DFT results

crystal	space group	system	method	theoretical lowest direct bandgap [eV]
Zn2MgRb2Se4	C2/m	(010) surface, thickness t = 6.0 Å	r²SCAN	1.169
ZnMgTe2	-	film with its surfaces parallel to the (110) planes, thickness of about 11 Å, with substitution of the outermost Te by S	r²SCAN	2.052